Computed values

Nb2MoRu9 (P-3m1) by WC (remark: doubtful: it includes the strain energy of another functional's geometry) → enthalpy of mixing ΔH$_{mix}$ from the Pm$\bar{3}$m end members NbRu$_{3}$ and MoRu$_{3}$ -1.398 meV per atom